First-principles data

InGa3N4 (P3m1), carbon replacing nitrogen (site 3 of 4), 25% C by PBEsol => lattice constant a 3.265 Å, lattice constant c 10.96 Å, mean distance from the doped site to its 4 nearest neighbours 2.023 Å, change in volume per atom 2.452 %
zinc-blende ZnS by PBE => lattice constant a 5.445 Å, density 4.010 g/cm³, mean distance to the nearest neighbour 2.358 Å, mean distance from S to its 4 nearest neighbours 2.358 Å [observed: a = 5.42 Å (zinc blende, 300 K), density = 4.088 g/cm³ (sphalerite, at STP)]
In2Al3GaSe4S2, freestanding sheet by HSE06@PBE => calculated band gap 2.7 eV
InGaSSe (R3m), freestanding sheet, 3 layers by PBE+D3(BJ) => mean distance to the nearest neighbour 2.511 Å, height between the outermost atoms 21.17 Å, mean spacing of the layers 8.062 Å
ReAl6 (Cmcm), zinc replacing aluminum (site 2 of 3), 1 in 24 by PBE => substitution energy 0.2 eV
In3AlGa2Se6, freestanding sheet by PBE (remark: doubtful: the cell and its end members may not have kept one structure) => energy of mixing from InGaSe2 and InAlSe2 as such sheets -2.889 meV/atom
rock-salt HfC(001), 4.6 Å film by PET-OMAD-S (machine-learned potential) => surface energy 1.9 J/m² [observed: HfC (phase not stated): mean surface energy = 1.825 J/m² (1773 K, multiphase equilibrium)]
WMo3N4 (Fmm2), carbon replacing nitrogen (next to 5 Mo and 1 W), 1 in 12 by PBE => density of states within about 0.4 eV of the Fermi level 0.501 states/eV per atom
Zr3TiC4 (Pm-3m), neutral missing zirconium atom, 32-atom cell by LDA => density of states within about 0.4 eV of the Fermi level 0.265 states/eV per atom
In2GaAlO6 (P-6m2), neutral missing oxygen atom (next to 1 Ga and 3 In), 30-atom cell by HSE06@PBE => calculated widest gap near the Fermi level 1.546 eV, calculated gap between filled and empty levels 1.101 eV
CuPt-ordered GaAlAs2(11-20), 12.1 Å film by revPBE+D3(BJ) => ionization potential 5.1 eV
InGaAl2O6 (R3), neutral antisite indium on the gallium sublattice, 40-atom cell by PBEsol+D3(BJ) => calculated widest gap near the Fermi level 2.719 eV, calculated gap between filled and empty levels 2.719 eV
HfZrNb2O8 (I-42m) by PBE (remark: doubtful) => density of states within about 0.4 eV of the Fermi level 0.507 states/eV per atom
ZrTe2 (P-3m1), sheet, 1 layer by PBE+D3(BJ) => cleavage energy 0.6 J/m²
LaB2O4Cl (P-1) by HSE06@PBE => calculated widest gap near the Fermi level 7.413 eV, calculated gap between filled and empty levels 7.413 eV
ZrNBr, freestanding sheet by LDA => ionization potential 6.6 eV